Simulation summary

Crystal & Case & Method & Remark & Result \\
\hline
product complex of the gas-phase reaction HfCp2Cl2 + SiH(NH2)3 → HfHCpCl2 + Si(NH2)3(cyclo[CHCHCHCHCH]) & singlet; second reactant: a molecular model of a hydride on nitride; surface modeled: silicon nitride & ωB97X-D3(BJ) & - & Hf–C separation for the bond that undergoes scission in the reaction 3.95 Å; Mayer bond order for the hafnium–carbon bond that undergoes cleavage in the reaction 0.02; Si–H separation for the bond that undergoes scission in the reaction 2.87 Å; Mayer bond order for the silicon–hydrogen bond that undergoes cleavage in the reaction 0.04; Hf-H internuclear distance for the bond formed in going from reactants to products 1.84 Å; bond order (Mayer) of the Hf–H bond formed on going from reactants to products 0.91 \\
gaseous Hf(CH2tBu)(NMe2)3 & - & PBE0-D3(BJ) & - & Hf-C internuclear separation (center-ligand) 2.251 Å; Hf-N internuclear separation (center-ligand) 2.023 Å; IAO charge on the central Hf 1.35 e; net atomic charge of the central hafnium atom by Bader partitioning 2.38 e \\
gas-phase reaction HfCp2Cl2 + C6H5OH → Hf(OC6H5)CpCl2 + CpH & second reactant: a molecular model of a phenolic hydroxyl; surface modeled: an oxidised carbon mask, or a resist & ωB97X-D3(BJ) & - & length of the reacting Hf–C bond in the first reactant 2.48 Å; Mayer bond order (MBO) of the reactive Hf–C bond in the first reactant 1.80; Hirshfeld charge of Hf in the first reactant 0.51 e; length of the reacting H–O bond in the second reactant 0.96 Å; Mayer bond order in reactant 2 of the H–O bond involved in the reaction 0.96 \\
transition state of the gas-phase reaction Hf(CH3O)3Cp + Si(OH)2(OSiH3)2 → Hf(OSi(OH)(OSiH3)2)(CH3O)3 + CpH & singlet path; second reactant: a molecular model of a geminal silanol; surface modeled: silica & ωB97X-D3(BJ) & - & distance between the Hf and C atoms of the bond being broken 2.59 Å; Mayer bond index of the breaking Hf···C bond 0.62; distance between the H and O atoms of the bond being broken 1.26 Å; Mayer bond index of the breaking H···O bond 0.35; d(Hf–O) of the forming bond 2.11 Å; Mayer bond index for the forming Hf-O bond 0.59 \\
the reactant complex of the gas-phase reaction Hf(N(CH3)2)3Cp + SiH3OH → Hf(N(CH3)2)3(OSiH3) + CpH & singlet; second reactant: a molecular model of a lone silanol, in its smallest model; surface modeled: silica & ωB97X-D3(BJ) & - & Hf–C separation for the bond that undergoes scission in the reaction 2.50 Å; Mayer bond order for the hafnium–carbon bond that undergoes cleavage in the reaction 1.76; H–O separation for the bond that undergoes scission in the reaction 0.96 Å; Mayer bond order for the hydrogen–oxygen bond that undergoes cleavage in the reaction 0.93; Hf-O internuclear distance for the bond formed in going from reactants to products 2.26 Å; bond order (Mayer) of the Hf–O bond formed on going from reactants to products 0.37 \\
transition state of the gas-phase reaction Hf(N(CH3)2)3Cp + Si(NH2)4 → Hf(NHSi(NH2)3)(N(CH3)2)3 + CpH & singlet path; second reactant: a molecular model of an amino group; surface modeled: silicon nitride & ωB97X-D3(BJ) & another of the model's groups binds in the highest saddle, which may lie too low & distance between the Hf and C atoms of the bond being broken 3.05 Å; Mayer bond index of the breaking Hf···C bond 0.45; distance between the H and N atoms of the bond being broken 1.40 Å; Mayer bond index of the breaking H···N bond 0.29; d(Hf–N) of the forming bond 2.26 Å; Mayer bond index for the forming Hf-N bond 0.58 \\
gas-phase reaction Hf(CH3)2Cp2 + cyclo[NHSiH2NHSiH2] → Hf(cyclo[NSiH2NHSiH2])(CH3)Cp2 + CH4 & second reactant: a molecular model of a silazane ring of two Si; surface modeled: silicon nitride & ωB97X-D3(BJ) & - & length of the reacting Hf–C bond in the first reactant 2.25 Å; Mayer bond order (MBO) of the reactive Hf–C bond in the first reactant 1.07; Hirshfeld charge of Hf in the first reactant 0.53 e \\
transition state of the gas-phase reaction Hf(MeCp)2(CH3)2 + HOSiH2OSiH2OH → Hf(OSiH2OSiH2OH)(MeCp)(CH3)2 + MeCpH & singlet path, step 2 of 2; path: direct proton transfer from the second OH; second reactant: a molecular model of a pair of neighbouring silanols; surface modeled: silica; MeCpH: 1-methylcyclopentadiene & ωB97X-D3(BJ) & - & Hf–C separation for the bond that undergoes scission in the reaction 4.30 Å; Mayer bond order for the hafnium–carbon bond that undergoes cleavage in the reaction 0.00; H-O distance (shorter bond that the reaction breaks) 1.26 Å; H-O Mayer bond order (shorter bond that the reaction breaks) 0.38; H-O distance (longer bond that the reaction breaks) 2.70 Å; H-O Mayer bond order (longer bond that the reaction breaks) 0.00 \\
vapor-phase conversion of HfI$_{4}$ and Al(CH$_{3}$)$_{3}$ into Hf(CH$_{3}$)I$_{3}$ and Al(CH$_{3}$)$_{2}$I by exchange of ligands & - & ωB97X-D3(BJ) & - & length of the newly formed Hf–C bond in the first product 2.16 Å; Mayer bond order of the new Hf-C bond in the first product 1.14; first product's Hirshfeld charge on hafnium 0.49 e; r_Al–I (new bond in product 2) 2.47 Å; BO_Mayer(Al–I) of the new bond in product 2 1.13; Hirshfeld charge of the aluminum atom in the second product 0.53 e \\
reactant complex of the gas-phase reaction Hf(MeCp)2(CH3)2 + Si(OH)2(OSiH3)2 → Hf(OSi(OH)(OSiH3)2)(MeCp)(CH3)2 + MeCpH & singlet; second reactant: a molecular model of a geminal silanol; surface modeled: silica; MeCpH: 1-methylcyclopentadiene & ωB97X-D3(BJ) & - & Hf–C separation for the bond that undergoes scission in the reaction 2.48 Å; Mayer bond order for the hafnium–carbon bond that undergoes cleavage in the reaction 1.73; H–O separation for the bond that undergoes scission in the reaction 0.97 Å; Mayer bond order for the hydrogen–oxygen bond that undergoes cleavage in the reaction 0.89; Hf-O internuclear distance for the bond formed in going from reactants to products 4.05 Å; bond order (Mayer) of the Hf–O bond formed on going from reactants to products 0.00 \\
transition state of the gas-phase reaction HfCpCl3 + cyclo[NHSiH2NHSiH2] → Hf(NHSiH2NHSiH2(cyclo[CHCHCHCHCH]))Cl3 & singlet path; second reactant: a molecular model of a silazane ring of two Si; surface modeled: silicon nitride & ωB97X-D3(BJ) & another of the model's groups binds in the highest saddle, which may lie too low & distance between the Hf and C atoms of the bond being broken 2.50 Å; Mayer bond index of the breaking Hf···C bond 0.61; distance between the Si and N atoms of the bond being broken 1.87 Å; Mayer bond index of the breaking Si···N bond 0.77; d(Hf–N) of the forming bond 2.20 Å; Mayer bond index for the forming Hf-N bond 0.59 \\
the gas-phase reaction Hf(CH3O)3Cp + C6H5OH → Hf(OC6H5)(CH3O)3 + CpH & second reactant: a molecular model of a phenolic hydroxyl; surface modeled: an oxidised carbon mask, or a resist & ωB97X-D3(BJ) & - & length of the reacting Hf–C bond in the first reactant 2.51 Å; Mayer bond order (MBO) of the reactive Hf–C bond in the first reactant 1.56; Hirshfeld charge of Hf in the first reactant 0.73 e; length of the reacting H–O bond in the second reactant 0.96 Å; Mayer bond order in reactant 2 of the H–O bond involved in the reaction 0.96 \\
gaseous HfPh4 & - & PBE0-D3(BJ) & - & Hf-C internuclear separation (center-ligand) 2.192 Å; IAO charge on the central Hf 1.41 e; net atomic charge of the central hafnium atom by Bader partitioning 2.30 e \\
transition state of the gas-phase reaction HfCpCl3 + B(OH)(OSiH3)2 → Hf(OB(OSiH3)2)Cl3 + CpH & singlet path; second reactant: a molecular model of boron's hydroxyl; surface modeled: silica & ωB97X-D3(BJ) & another of the model's groups binds in the highest saddle, which may lie too low & distance between the Hf and C atoms of the bond being broken 2.58 Å; Mayer bond index of the breaking Hf···C bond 0.59; distance between the H and O atoms of the bond being broken 1.26 Å; Mayer bond index of the breaking H···O bond 0.34; d(Hf–O) of the forming bond 2.14 Å; Mayer bond index for the forming Hf-O bond 0.62 \\
gas-phase reaction Hf(CH3O)(MeCp)2(CH3) + cyclo[CH2SiH2CH2SiH2] → Hf(CH2SiH2CH2SiH2CH3)(CH3O)(MeCp)2 & second reactant: a molecular model of a carbosilane ring of two Si; surface modeled: a low-k organosilicate & ωB97X-D3(BJ) & - & hafnium–carbon distance across the broken bond in the product 6.09 Å; Hf–C Mayer bond order in the product (broken bond) 0.00; interatomic distance R(Hf-C) of the newly created bond in the product 2.27 Å; Mayer bond order of the new Hf-C bond in the product 0.93; interatomic distance R(Si-C) of the newly created bond in the product 1.87 Å; Mayer bond order of the new Si-C bond in the product 1.11 \\
gaseous Hf(CF3)(NMe2)3 & - & PBE0-D3(BJ) & - & Hf-C internuclear separation (center-ligand) 2.320 Å; Hf-N internuclear separation (center-ligand) 2.008 Å; IAO charge on the central Hf 1.30 e; net atomic charge of the central hafnium atom by Bader partitioning 2.38 e \\
reactant complex of the gas-phase reaction HfCp2Cl2 + SiH3OH → Hf(OSiH3)CpCl2 + CpH & singlet; second reactant: a molecular model of a lone silanol, in its smallest model; surface modeled: silica & ωB97X-D3(BJ) & - & Hf–C separation for the bond that undergoes scission in the reaction 2.47 Å; Mayer bond order for the hafnium–carbon bond that undergoes cleavage in the reaction 1.86; H–O separation for the bond that undergoes scission in the reaction 0.97 Å; Mayer bond order for the hydrogen–oxygen bond that undergoes cleavage in the reaction 0.88; Hf-O internuclear distance for the bond formed in going from reactants to products 3.93 Å; bond order (Mayer) of the Hf–O bond formed on going from reactants to products 0.05 \\